Within HSE, monoclinic H10 Mg3 Sr2 (C2/m, monoclinic) is found to have a calculated minimum vertical gap between the valence and conduction bands of 4.17 eV and a calculated electronic band gap E_g with SOC included of 3.88 eV.

Within HSE, ferroelectric cesium dihydrogen arsenate is found to have a calculated minimum vertical gap between the valence and conduction bands of 6.14 eV.